formula, symmetry, theory, result
SrLa₂Ni, "R3m, No. 160", r2SCAN, "unscreened plasma energy of the conduction electrons 2.38 eV; minimum principal-axis bare plasma energy ħω_p,min 2.07 eV; lowest plasmon frequency 9.13 eV; −ε1/ε2 at 633 nm 0.45; αs (opaque sample) 43 %; light transmittance τv of a 10 nm layer 40 %"
ScZr₄Pt₅Sn₅, "R3m, No. 160", r2SCAN, "unscreened plasma energy of the conduction electrons 1.40 eV; minimum principal-axis bare plasma energy ħω_p,min 0.98 eV; lowest plasmon frequency 14.08 eV; αs (opaque sample) 59 %; light transmittance τv of a 10 nm layer 22 %; width of the hyperbolic region 0.00 eV"
CaCoRuSi₂, "I-4m2, No. 119", r2SCAN, "unscreened plasma energy of the conduction electrons 3.86 eV; minimum principal-axis bare plasma energy ħω_p,min 3.59 eV; lowest plasmon frequency 17.71 eV; αs (opaque sample) 49 %; light transmittance τv of a 10 nm layer 33 %; width of the hyperbolic region 0.00 eV"
Ca₅Pd₄Zn, "P4/mmm, No. 123", r2SCAN, "unscreened plasma energy of the conduction electrons 4.58 eV; minimum principal-axis bare plasma energy ħω_p,min 3.96 eV; lowest plasmon frequency 9.75 eV; −ε1/ε2 at 633 nm 1.6; αs (opaque sample) 29 %; light transmittance τv of a 10 nm layer 48 %"
Sr3CaRh, Ima2, r2SCAN, "unscreened plasma energy of the conduction electrons 2.38 eV; minimum principal-axis bare plasma energy ħω_p,min 2.32 eV; lowest plasmon frequency 5.62 eV; −ε1/ε2 at 633 nm 0.53; αs (opaque sample) 41 %; light transmittance τv of a 10 nm layer 49 %"
NbRu₂Au, "P4/mmm, No. 123", r2SCAN, "unscreened plasma energy of the conduction electrons 5.42 eV; minimum principal-axis bare plasma energy ħω_p,min 4.81 eV; lowest plasmon frequency 13.20 eV; αs (opaque sample) 35 %; light transmittance τv of a 10 nm layer 8 %; width of the hyperbolic region 0.00 eV"
BaPd₅Ga₂, "Immm, No. 71", r2SCAN, "unscreened plasma energy of the conduction electrons 3.95 eV; minimum principal-axis bare plasma energy ħω_p,min 3.29 eV; −ε1/ε2 at 633 nm 0.07; αs (opaque sample) 42 %; light transmittance τv of a 10 nm layer 21 %; width of the hyperbolic region 0.00 eV"
CrAlSi, "Fdd2, No. 43", r2SCAN, "unscreened plasma energy of the conduction electrons 2.71 eV; minimum principal-axis bare plasma energy ħω_p,min 2.64 eV; lowest plasmon frequency 20.14 eV; αs (opaque sample) 54 %; light transmittance τv of a 10 nm layer 30 %; width of the hyperbolic region 0.00 eV"
CaYRhPt, "F-43m, No. 216", r2SCAN, unscreened plasma energy of the conduction electrons 3.86 eV; lowest plasmon frequency 10.86 eV; −ε1/ε2 at 633 nm 0.78; αs (opaque sample) 33 %; light transmittance τv of a 10 nm layer 40 %; ⟨ε2^inter⟩ (800–2500 nm) 44
Zn2Ga5Al2, P-1, r2SCAN, "unscreened plasma energy of the conduction electrons 8.19 eV; minimum principal-axis bare plasma energy ħω_p,min 7.64 eV; lowest plasmon frequency 13.94 eV; −ε1/ε2 at 633 nm 1.2; αs (opaque sample) 15 %; light transmittance τv of a 10 nm layer 8 %"
YPd₅As, "P4/mmm, No. 123", r2SCAN, "unscreened plasma energy of the conduction electrons 3.21 eV; minimum principal-axis bare plasma energy ħω_p,min 3.13 eV; −ε1/ε2 at 633 nm 0.04; αs (opaque sample) 44 %; light transmittance τv of a 10 nm layer 20 %; width of the hyperbolic region 0.00 eV"
Mg₃Ir₄Si, "I4/mmm, No. 139", r2SCAN, "unscreened plasma energy of the conduction electrons 6.93 eV; minimum principal-axis bare plasma energy ħω_p,min 6.80 eV; lowest plasmon frequency 19.81 eV; αs (opaque sample) 38 %; light transmittance τv of a 10 nm layer 30 %; width of the hyperbolic region 0.00 eV"